HSE06 predicts that Ta3Sn in P4/mmm has a calculated band gap of 0.00 eV. In experiments on Ta3Sn (A15, Pm-3n), the band gap is 0 eV (a metal, no gap). DD-RSH-CAM predicts that monoclinic Fr₂Li₃IBr₄ in Cm, No. 8 has a calculated band gap of 6.40 eV. DD-PBE0 predicts that Cd3HgSSe3 in Amm2 has a calculated band gap of 0.97 eV. r2SCAN+SOC predicts that rhombohedral CaAu₂Si in R-3m, No. 166 has a calculated band gap of 0.00 eV.